Computed values

At the r2SCAN level, brannerite-type MgV<sub>2</sub>O<sub>6</sub> shows a ρ of 3.65 g cm⁻³, a formation energy ΔE<sub>cp</sub> relative to the most competing phases of 13 meV per atom and a cohesive energy per atom of 5.78 eV/atom.